First-principles data

[r2SCAN] lanthanum titanium oxynitride in P21: spontaneous electric polarisation (Ps) = 17.2 μC/cm2, upper-bound estimate of the polarization reversal barrier Eb = 39.3 meV atom⁻¹, polar well depth ΔE per atom (upper bound) = 39.3 meV atom⁻¹, upper bound on the ideal switching field = 45.8 MV/cm, nonpolar reference energy per atom above the polar state = 39.3 meV atom⁻¹
[r2SCAN] Ba2SrTi3O9 in Cmm2: spontaneous electric polarisation (Ps) = 34.7 μC/cm2, upper-bound estimate of the polarization reversal barrier Eb = 3.1 meV atom⁻¹, polar well depth ΔE per atom (upper bound) = 3.1 meV atom⁻¹, upper bound on the ideal switching field = 1.7 MV/cm, nonpolar reference energy per atom above the polar state = 3.1 meV atom⁻¹